formula & symmetry & case & method & remark & formation enthalpy [eV per atom] \\
\hline
tetragonal RuNi2Al3 & P4/mmm & - & BLYP & doubtful: it includes the strain energy of another functional's geometry & -0.65 \\
Ta3Nb5N8 & P-6m2 & - & LDA & doubtful: it includes the strain energy of another functional's geometry & -1.74 \\
orthorhombic BaPtGaSnGe & Aem2 & - & TM & doubtful: it includes the strain energy of another functional's geometry & -0.70 \\
monoclinic ordered WSe0.5Te1.5 & P2/m & freestanding sheet, 1-layer & r²SCAN+rVV10 & - & -0.12 \\
hexagonal LaPdGa & P-6m2 & - & MACE-MPA-0 (machine-learned potential) & - & -0.84 \\
monoclinic RhNiSi3Ge & Pm & - & MACE-MPA-0 (machine-learned potential) & - & -0.36 \\
trigonal In3PAs2 & P-3m1 & - & HSE06 & doubtful: it includes the strain energy of another functional's geometry & -0.06 \\
tetragonal AgAuCu2In8 & I4/mmm & - & r2SCAN & - & -0.12 \\